Calculated properties

r2SCAN run on AcCuAsH in P3m1 finished: average electron effective mass = 0.22 mₑ